Simulation summary

Within DFT-r2SCAN, P4Re3 (C2/m, No. 12) is found to have a N(EF) with SOC of 0.37 per eV per atom.
Within r2SCAN+rVV10, La6IrTe2 (P-62m) is found to have a N(EF) with SOC of 0.76 per eV per atom.
Ca2Ir4MnSi3 (P-4m2, No. 115) was studied in DFT-r2SCAN, where its N(EF) with SOC equals 0.35 per eV per atom and its SOC-corrected cohesive energy equals 5.57 eV/atom.
Within r2SCAN+rVV10, Pu2Rb3Se6Zr (C2/m, No. 12) is found to have a N(EF) with SOC of 0.46 per eV per atom.
Hf2IrPd (Fm-3m, No. 225) was studied in DFT-r2SCAN, where its N(EF) with SOC equals 0.74 per eV per atom.
Within DFT-r2SCAN, Mg3Ga2Sn (P4/mmm) is found to have a N(EF) with SOC of 0.35 per eV per atom.
Ca2SnZn5 (Cmcm, No. 63) was studied in DFT-r2SCAN, where its N(EF) with SOC equals 0.49 per eV per atom.
Ni2Pd2Pt (Immm) was studied in DFT-r2SCAN, where its N(EF) with SOC equals 1.10 per eV per atom.
Within DFT-r2SCAN, BaNi3Sb2 (C2/m, No. 12) is found to have a N(EF) with SOC of 0.61 per eV per atom.
Within DFT-r2SCAN, InPt2Zr2 (P42/mnm, No. 136) is found to have a N(EF) with SOC of 0.54 per eV per atom.
Y3AgAu (Cmcm) was studied in DFT-r2SCAN, where its N(EF) with SOC equals 0.56 per eV per atom.
MoPdTa2 (P4/mmm, No. 123) was studied in DFT-r2SCAN, where its N(EF) with SOC equals 0.79 per eV per atom.
Rh6In2Sn3B2 (P-62m) was studied in DFT-r2SCAN, where its N(EF) with SOC equals 0.30 per eV per atom.
Within DFT-r2SCAN, Ga4IrNi3Y2 (P-4m2, No. 115) is found to have a N(EF) with SOC of 0.60 per eV per atom.
Within DFT-r2SCAN, SrScPt2Zn2 (P-3m1) is found to have a N(EF) with SOC of 0.65 per eV per atom.
CLa6Pt3 (P21/c, No. 14) was studied in DFT-r2SCAN, where its N(EF) with SOC equals 0.81 per eV per atom and its SOC-corrected cohesive energy equals 5.41 eV/atom.
Ag5Au6Sb (Immm, No. 71) was studied in DFT-r2SCAN, where its N(EF) with SOC equals 0.27 per eV per atom.
AsPd8Sb2 (C2/m, No. 12) was studied in DFT-r2SCAN, where its N(EF) with SOC equals 0.31 per eV per atom.
Within DFT-r2SCAN, Co4Fe3Pt (P4/mmm, No. 123) is found to have a N(EF) with SOC of 0.54 per eV per atom and a SOC-corrected cohesive energy of 4.85 eV/atom.
Sb2Sc3Y2 (C2/m, No. 12) was studied in r2SCAN+rVV10, where its N(EF) with SOC equals 0.58 per eV per atom.
Within DFT-r2SCAN, FrHg (Cmcm, No. 63) is found to have a N(EF) with SOC of 0.65 per eV per atom.
Within DFT-r2SCAN, HfTi3C2 (P-3m1) is found to have a N(EF) with SOC of 0.66 per eV per atom and a SOC-corrected cohesive energy of 6.56 eV/atom.
Al2Ce2Sn (Cmcm, No. 63) was studied in DFT-r2SCAN, where its N(EF) with SOC equals 0.72 per eV per atom.
Within r2SCAN+rVV10, CaIn2Sb2 (P63/mmc, No. 194) is found to have a N(EF) with SOC of 0.04 per eV per atom.
Fe2NiIr6 (P42/mnm) was studied in DFT-r2SCAN, where its N(EF) with SOC equals 0.82 per eV per atom and its SOC-corrected cohesive energy equals 5.85 eV/atom.
Within DFT-r2SCAN, Ag4AuLa (F-43m, No. 216) is found to have a N(EF) with SOC of 0.37 per eV per atom.
Within DFT-r2SCAN, HfNbPd (P4/nmm, No. 129) is found to have a N(EF) with SOC of 0.73 per eV per atom.
Ni5PdPt6 (Immm, No. 71) was studied in DFT-r2SCAN, where its N(EF) with SOC equals 0.99 per eV per atom.
Within DFT-r2SCAN, Ni3Pt4W2 (C2/m, No. 12) is found to have a N(EF) with SOC of 0.45 per eV per atom and a SOC-corrected cohesive energy of 5.74 eV/atom.
Within DFT-r2SCAN, CaLi4Sb4Sr2 (Immm, No. 71) is found to have a N(EF) with SOC of 0.11 per eV per atom.
CoHfSc2 (Cmcm, No. 63) was studied in DFT-r2SCAN, where its N(EF) with SOC equals 0.68 per eV per atom and its SOC-corrected cohesive energy equals 4.79 eV/atom.
Ir3MgV2 (P4/mmm, No. 123) was studied in DFT-r2SCAN, where its N(EF) with SOC equals 0.58 per eV per atom and its SOC-corrected cohesive energy equals 5.56 eV/atom.